DFT results

| crystal | space group | case | functional | work function φ [eV] |
|---|---|---|---|---|
| Sc$_{4}$Pt$_{2}$AuAg (11$\bar{2}$0) | #166 | 11.7 Å film | r²SCAN | 3.64 |
| Zr$_{2}$Pd$_{2}$AlSb (110) | #122 | 11.0 Å film | r²SCAN | 3.88 |